Computed values

With optPBE-vdW, we obtain for a (010)-oriented film of AlZnZr2 (thickness ≈ 8 Å, indices referred to the ordered cell, Mg substituted for the outermost Al) a calculated band gap of 0.00 eV. With HSE06 hybrid DFT, we obtain for the (001) surface of MgHf5Ir6 (Immm) (19.6 Å film) a calculated band gap of 0.00 eV. With r2SCAN meta-GGA, we obtain for the (010) AuSrSbSe3 surface (P21/m) (6.0 Å thick film) a calculated band gap of 0.99 eV. Calculations on thallium arsenic selenide (R3m) with GW (G0W0@PBE) yield a calculated band gap of 1.23 eV. In experiments on Tl3AsSe3 (R3m), the band gap is 1.3 eV. With HSE03, we obtain for the (11-20) ordered Hf2CSi0.5Ge0.5 surface (P-6m2) (4.9 Å thick film) a calculated band gap of 0.00 eV. Calculations on CdZn2CuTi2MgSi2 (Amm2) with r2SCAN meta-GGA yield a calculated band gap of 0.00 eV. With HISS, we obtain for Sc3YGe8 (C222) a calculated band gap of 0.00 eV. Calculations on tricopper silicide (P63/mmc) with DFT-LDA yield a calculated band gap of 0.00 eV. Calculations on the (0001) Fe2Ru2V3 surface (R-3m) (17.7 Å thick film) with r2SCAN meta-GGA (remark: doubtful) yield a calculated band gap of 0.00 eV. With HISS, we obtain for AlNiPdHf (P-3m1) a calculated band gap of 0.00 eV. Calculations on the (10-11) Sn2Ni3Au2 surface (R-3m) (11.0 Å thick film) with HSE06 hybrid DFT yield a calculated band gap of 0.00 eV. With HSE06 hybrid DFT, we obtain for a (101)-oriented film of moly disilicide (thickness ≈ 12 Å, As substituted for the outermost Si) a calculated band gap of 0.00 eV. With HISS, we obtain for the (111) tricopper germanide surface (Pm-3m) (14.8 Å thick film) a calculated band gap of 0.00 eV. With HSE06 hybrid DFT, we obtain for a (110)-oriented film of AlRhFeHf (thickness ≈ 9 Å, Tl substituted for the outermost Al) a calculated band gap of 0.00 eV. With HSE06@PBE, we obtain for the (100) ordered In0.5Al0.5P0.5As0.5 surface (Pmn21) (6.1 Å thick film) a calculated band gap of 1.29 eV. With DFT-LDA, we obtain for Al2Ga4Ag2Mg3 (P-3m1) a calculated band gap of 0.00 eV.